{"formula": "InGe3", "sg": "I4/mmm", "xc": "PET-MAD-S 1.6 (machine-learned potential)", "remark": "doubtful: the cell and its end members may not have kept one structure", "mixing energy relative to In and Ge in the I4/mmm structure [meV/atom]": 28.05}